Calculated properties

Formula & Space group & System & Functional & Remark & Result \\
\hline
InGaZnO4 & P2/m, no. 10 & pair made of an O vacancy and H in an interstitial position (V_O–H_i), cations ordered, O site, first shell of 1 Ga + 3 In with mean distance 2.15 Å, m_tot = 0 μB at q = +3 and 1 μB at q = +2, metastable (not lowest-energy) state at q = +2 & HSE06 & one charge is never the lowest (negative U); the pair isn't bound at some charges; an unsure charge correction & mass-weighted displacement ΔQ between the charge states (+3/+2) 3.60 amu^½ Å; largest displacement of an atom between the charge states (+3/+2) 0.26 Å \\
alpha-Al2O3 & R-3c, no. 167 & Os dopant on an Al site (Os_Al), net magnetization 2 μB (q = +3), 3 μB (q = +2) & r2SCAN & one charge would lose its carrier to a band & mass-weighted displacement ΔQ between the charge states (+3/+2) 0.98 amu^½ Å; largest displacement of an atom between the charge states (+3/+2) 0.08 Å \\
β-Si3N4 & P63/m, no. 176 & Sb dopant on a Si site (Sb_Si), net magnetization 1 μB (q = -2), 0 μB (q = -3) & HISS & it has rearranged away from the named sites & mass-weighted displacement ΔQ between the charge states (-2/-3) 4.21 amu^½ Å; largest displacement of an atom between the charge states (-2/-3) 0.70 Å \\
C & Fd-3m, no. 227 & Ni at a substitutional site (Ni_C), net magnetization 3 μB (q = -1), 2 μB (q = -2) & DD-r2SCAN & - & mass-weighted displacement ΔQ between the charge states (-1/-2) 0.95 amu^½ Å; largest displacement of an atom between the charge states (-1/-2) 0.10 Å \\
c-Si & - & pair made of C at a substitutional site and the vacancy (C_Si–V_Si), net magnetization 1 μB (q = +1), 0 μB (q = 0) & DD-r2SCAN & the spin is unsure; may be a broken-symmetry spin state & mass-weighted displacement ΔQ between the charge states (+1/0) 3.56 amu^½ Å; largest displacement of an atom between the charge states (+1/0) 0.35 Å \\
m-ZrO2 & - & Ru dopant on a Zr site (Ru_Zr), net magnetization 1 μB (q = -1), 0 μB (q = -2) & DD-r2SCAN & - & mass-weighted displacement ΔQ between the charge states (-1/-2) 1.82 amu^½ Å; largest displacement of an atom between the charge states (-1/-2) 0.15 Å \\
zinc-blende InP & F-43m, no. 216 & Ir dopant on an In site (Ir_In), net magnetization 2 μB (q = 0), 3 μB (q = -1) & HSE06 & the spin is unsure & mass-weighted displacement ΔQ between the charge states (0/-1) 2.49 amu^½ Å; largest displacement of an atom between the charge states (0/-1) 0.11 Å \\
4H-SiC & - & Os dopant on a Si site (Os_Si), at the k site of Si, total magnetic moment 2 μ_B for q = +2 and 1 μ_B for q = +1 & DD-r2SCAN & - & mass-weighted displacement ΔQ between the charge states (+2/+1) 0.53 amu^½ Å; largest displacement of an atom between the charge states (+2/+1) 0.04 Å \\
O vacancy near the SiO2/GaN interface, polar faces of GaN & - & 5.9 Å into amorphous SiO2 from interface 2 (N face, (000-1), of GaN), site bonded to 2 Si & HSE06 & one site in one model; a metastable level; includes a wider rearrangement of the stack; not converged with the cell's size; this method missed its lab check; includes rebonding & mass-weighted displacement ΔQ between the charge states (+1/0) 26.6 amu^½ Å \\
zinc-blende SiGe & F-43m, no. 216 & B in an interstitial position (B_i), ordered compound, not a random alloy, M_tot(q = 0) = 1 μB, M_tot(q = -1) = 0 μB, q = 0 in a local, not global, energy minimum & r2SCAN & one charge is never the lowest (negative U) & mass-weighted displacement ΔQ between the charge states (0/-1) 4.43 amu^½ Å; largest displacement of an atom between the charge states (0/-1) 0.46 Å \\
baddeleyite-type HfO2 & - & Ti dopant on a Hf site (Ti_Hf), net magnetization 0 μB (q = 0), 1 μB (q = -1) & DD-r2SCAN & - & mass-weighted displacement ΔQ between the charge states (0/-1) 1.60 amu^½ Å; largest displacement of an atom between the charge states (0/-1) 0.13 Å \\
alpha-quartz SiO2 & - & Pb dopant on a Si site (Pb_Si), net magnetization 0 μB (q = 0), 1 μB (q = -1) & r2SCAN & - & mass-weighted displacement ΔQ between the charge states (0/-1) 5.46 amu^½ Å; largest displacement of an atom between the charge states (0/-1) 0.53 Å \\
HfZrO4 & Pc, no. 7 & Mg dopant on a Hf site (Mg_Hf), net magnetization 1 μB (q = -1), 0 μB (q = -2) & r2SCAN & one charge is never the lowest (negative U) & mass-weighted displacement ΔQ between the charge states (-1/-2) 2.37 amu^½ Å; largest displacement of an atom between the charge states (-1/-2) 0.14 Å \\
wurtzite GaN & - & pair made of a Sc dopant on a Ga site and a N vacancy (Sc_Ga–V_N), total magnetic moment 0 μB for q = +3 and 1 μB for q = +2, metastable configuration at q = +2 & r2SCAN & the pair isn't bound at some charges; one charge would lose its carrier to a band & mass-weighted displacement ΔQ between the charge states (+3/+2) 6.50 amu^½ Å; largest displacement of an atom between the charge states (+3/+2) 0.80 Å \\
B4 ZnO & - & pair made of an O vacancy and an O vacancy (V_O–V_O), net magnetization 1 μB (q = +3), 0 μB (q = +2) & r2SCAN & one charge is never the lowest (negative U); the pair isn't bound at some charges; one charge would lose its carrier to a band & mass-weighted displacement ΔQ between the charge states (+3/+2) 5.67 amu^½ Å; largest displacement of an atom between the charge states (+3/+2) 0.42 Å \\
O vacancy near the interface of SiO2 on a Si0.75Ge0.25(110) layer strained to the Si lattice & - & 5.5 Å from interface 2 in a-SiO2, coordinated by 2 Si & HSE06 & one site in one model; one charge is only metastable; not converged with the cell's size; this method missed its lab check & mass-weighted displacement ΔQ between the charge states (+2/+1) 4.1 amu^½ Å \\
V_O near the interfaces of a Hf0.5Zr0.5O2/SiO2 bilayer on Si(001) & - & 3.7 Å into the amorphous Hf0.5Zr0.5O2 from interface 3, the second interface of SiO2 with Hf0.5Zr0.5O2, at a site bonded to 2 Hf + 1 Zr & HSE06 & one site in one model; a lower structure may be missing; this method missed its lab check; includes rebonding & mass-weighted displacement ΔQ between the charge states (+2/0) 18.6 amu^½ Å \\
interstitially incorporated H close to where an amorphous HfO2 film meets a single layer of WSe2 & - & 0.3 Å into the monolayer WSe2 from interface 1, bonded to 1 O at charge +1, bonded to 1 Hf at charge -1 & HSE06+D3(BJ) & one site in one model; its depth differs with its charge; this method missed its lab check; includes rebonding & mass-weighted displacement ΔQ between the charge states (+1/-1) 7.3 amu^½ Å \\
O_i point defect near the interface of a-HfO2 on a-InGaZn4O7 & - & 3.3 Å into the amorphous InGaZn4O7 from interface 1, bonded to 1 O + 2 Zn at charge 0, bonded to 1 Hf + 3 Zn at charge -2 & HSE06 & one site in one model; includes a wider rearrangement of the stack; the defect moves or rebonds away from this site; not converged with the cell's size; its depth differs with its charge; this method missed its lab check; includes rebonding & mass-weighted displacement ΔQ between the charge states (0/-2) 17.8 amu^½ Å \\
monoclinic Ga2O3 & - & pair made of an O vacancy and H in an interstitial position (V_O–H_i), O site in a shell of 3 Ga, mean radius 1.91 Å, charge states +2 and +1 with net moments of 1 μB and 0 μB respectively, the +2 state being metastable & HISS & one charge is never the lowest (negative U); the pair isn't bound at some charges & mass-weighted displacement ΔQ between the charge states (+2/+1) 2.91 amu^½ Å; largest displacement of an atom between the charge states (+2/+1) 0.24 Å \\
a-HfO2/a-Al2O3 interface with a nearby oxygen vacancy & - & 5.1 Å from interface 2 in a-Al2O3, coordinated by 3 Al & HSE06 & one site in one model; not converged with the cell's size; a lower structure may be missing; this method missed its lab check; includes rebonding & mass-weighted displacement ΔQ between the charge states (+2/0) 13.3 amu^½ Å \\
N-Si2Ga dangling bond near the polar GaN/Si3N4 interfaces & - & depth 1.1 Å in a-Si3N4 from interface 1 with the Ga face (0001) of GaN & HSE06 & one site in one model; this method missed its lab check; includes rebonding & mass-weighted displacement ΔQ between the charge states (+1/0) 3.7 amu^½ Å \\
wurtzite AlN & - & Zn dopant on an Al site (Zn_Al), net magnetization 1 μB (q = 0), 0 μB (q = -1) & r2SCAN & - & mass-weighted displacement ΔQ between the charge states (0/-1) 1.07 amu^½ Å; largest displacement of an atom between the charge states (0/-1) 0.10 Å \\
a Si vacancy near the interface of HfO2/SiO2 on Si0.75Ge0.25(001) strained to Si & - & 1.7 Å into the Si0.75Ge0.25 from interface 1, the upper (001) face of Si0.75Ge0.25 against SiO2, at a site bonded to 1 Ge + 3 Si & HSE06 & one site in one model; one charge is only metastable; a nearby site is lower; a lower state of another sort isn't counted; includes a wider rearrangement of the stack; not converged with the cell's size; an unsure charge correction; this method missed its lab check; includes rebonding & mass-weighted displacement ΔQ between the charge states (-2/-4) 12.4 amu^½ Å \\